First-principles data

- LaScAsTe (space group R3m): PBEsol resistivity times mean free path, ρλ (mean over directions) 21.73 10⁻¹⁶ Ω m², resistivity times mean free path, ρλ (in the basal plane) 17.00 10⁻¹⁶ Ω m², resistivity times mean free path, ρλ (along c) 49.05 10⁻¹⁶ Ω m², Poisson's ratio (Hill average) 0.258, longitudinal speed of sound in a polycrystal 4.534 km/s, transverse speed of sound in a polycrystal 2.590 km/s
- HfIn2 (space group P4/mmm, no. 123): PBEsol resistivity times mean free path, ρλ (mean over directions) 11.17 10⁻¹⁶ Ω m², resistivity times mean free path, ρλ (in the basal plane) 9.549 10⁻¹⁶ Ω m², resistivity times mean free path, ρλ (along c) 16.88 10⁻¹⁶ Ω m², Poisson's ratio (Hill average) 0.341, longitudinal speed of sound in a polycrystal 3.448 km/s, transverse speed of sound in a polycrystal 1.693 km/s
- La2ZnGa (space group P4/mmm): PBEsol resistivity times mean free path, ρλ (mean over directions) 11.98 10⁻¹⁶ Ω m², resistivity times mean free path, ρλ (in the basal plane) 11.25 10⁻¹⁶ Ω m², resistivity times mean free path, ρλ (along c) 13.74 10⁻¹⁶ Ω m², Poisson's ratio (Hill average) 0.302, longitudinal speed of sound in a polycrystal 3.582 km/s, transverse speed of sound in a polycrystal 1.908 km/s
- VZn2Ga (space group P4/mmm): PBEsol resistivity times mean free path, ρλ (mean over directions) 16.51 10⁻¹⁶ Ω m², resistivity times mean free path, ρλ (in the basal plane) 16.10 10⁻¹⁶ Ω m², resistivity times mean free path, ρλ (along c) 17.39 10⁻¹⁶ Ω m², Poisson's ratio (Hill average) 0.245, longitudinal speed of sound in a polycrystal 5.675 km/s, transverse speed of sound in a polycrystal 3.297 km/s
- Ti2VCN2 (space group Cm, no. 8): PBEsol resistivity times mean free path, ρλ (mean over directions) 12.67 10⁻¹⁶ Ω m², Poisson's ratio (Hill average) 0.274, longitudinal speed of sound in a polycrystal 9.275 km/s, transverse speed of sound in a polycrystal 5.175 km/s, elastic Debye temperature 812.3 K
- TiIrCo2 (space group P4/mmm, no. 123): PBEsol resistivity times mean free path, ρλ (mean over directions) 6.765 10⁻¹⁶ Ω m², resistivity times mean free path, ρλ (in the basal plane) 7.871 10⁻¹⁶ Ω m², resistivity times mean free path, ρλ (along c) 5.280 10⁻¹⁶ Ω m², Poisson's ratio (Hill average) 0.274, longitudinal speed of sound in a polycrystal 6.105 km/s, transverse speed of sound in a polycrystal 3.409 km/s
- TiCuZn (space group P4mm), on the lattice of TiRhZn: PBEsol resistivity times mean free path, ρλ (mean over directions) 11.59 10⁻¹⁶ Ω m², resistivity times mean free path, ρλ (in the basal plane) 9.936 10⁻¹⁶ Ω m², resistivity times mean free path, ρλ (along c) 17.39 10⁻¹⁶ Ω m²
- HfMoGa (space group I4mm): PBEsol resistivity times mean free path, ρλ (mean over directions) 11.19 10⁻¹⁶ Ω m², resistivity times mean free path, ρλ (in the basal plane) 17.57 10⁻¹⁶ Ω m², resistivity times mean free path, ρλ (along c) 6.479 10⁻¹⁶ Ω m², Poisson's ratio (Hill average) 0.314, longitudinal speed of sound in a polycrystal 4.784 km/s, transverse speed of sound in a polycrystal 2.492 km/s